Computed values

Task: estimate the r2SCAN+rVV10 result for MoOCl4 adsorbed on diamond(100)-(2×1) with one H on each dimer atom (associative (non-dissociative) adsorption at 0.99 nm⁻²) (remark: the gap nearly closes, so it's sensitive to the cell and method).
Answer: closest-contact distance between adsorbate Cl and surface H atoms not bonded to each other 2.88 Å, largest Δd(Mo-Cl) on adsorption 0.033 Å and largest Δd(Mo-O) on adsorption -0.004 Å

Q: What does r2SCAN+rVV10 give for Cl2 adsorbed on Si(100)-(2×1), with one H on each dimer atom (coverage 0.85 per nm², intact) (remark: at best metastable, as a reacted form is lower in r2SCAN+rVV10)?
A: The closest-contact distance between adsorbate Cl and surface H atoms not bonded to each other is 2.16 Å and the largest adsorption-induced change in Cl-Cl bond length is 0.043 Å.

Q: What does r2SCAN+rVV10 give for SiMe2Cl2 adsorbed on Si0.5Ge0.5(100)-(2×1), with one H on each dimer atom (associative (non-dissociative) adsorption at 0.82 nm⁻²) (remark: one random arrangement of the alloy)?
A: The closest-contact distance between adsorbate Cl and surface H atoms not bonded to each other is 2.96 Å.

Q: What does r2SCAN+rVV10 give for SiMe2Cl2 adsorbed on β-Si3N4(0001) with 6.0 NH2 and 6.0 NH per nm² (associative (non-dissociative) adsorption at 0.67 nm⁻²)?
A: The closest-contact distance between adsorbate Cl and surface H atoms not bonded to each other is 2.66 Å and the largest Δd(Si-Cl) on adsorption is 0.020 Å.

Task: estimate the r2SCAN+rVV10 result for SiMe3Cl adsorbed on 4H-SiC(0001), with one OH on each top Si atom (associative (non-dissociative) adsorption at 1.02 nm⁻²) (remark: an idealized termination).
Answer: closest-contact distance between adsorbate Cl and surface H atoms not bonded to each other 2.64 Å and largest Δd(Si-Cl) on adsorption 0.012 Å